substitutional Zn on the Si site 2.8 Å below the Si/Ti-terminated C54-TiSi2(131) surface, cell edges a₀ < b₀ < c₀ by r²SCAN+rVV10 on rescaled rev-vdW-DF2 geometries (remark: the same calculation in rev-vdW-DF2 missed its lab check on pure metals) → substitution energy of Zn for Si relative to bulk Zn and bulk Si 1.05 eV, segregation energy relative to the equivalent site 4.6 Å below the surface (negative if this site is favored) -0.04 eV
Ni/Si-terminated NiSi(111) with one Si atom 0.3 Å below the surface replaced by Zr, lattice constants ordered b < a < c by rev-vdW-DF2 (remark: this method missed its lab check on pure metals) → substitution energy of Zr for Si relative to bulk Zr and bulk Si -0.41 eV, segregation energy relative to the equivalent site 4.9 Å below the surface (negative if this site is favored) -1.04 eV